According to r2SCAN meta-GGA, KSnF3 in P21/m has a calculated energy gap of 3.89 eV.
According to rVV10, Zr3S4Te2 in No. 164 (-1% isotropic strain within the (0001) plane) has a softest optical mode frequency at q = 0 (negative if unstable) of 19.26 cm^-1.
At the r2SCAN+rVV10 level, barium nickel silver arsenide (Ba2NiAgAs2) in No. 187 shows a formation energy from the elements of -0.83 eV per atom.
According to DFT (PBEsol), Mg3Zr in P-6m2 has an atomic volume of 21.9 A^3/atom.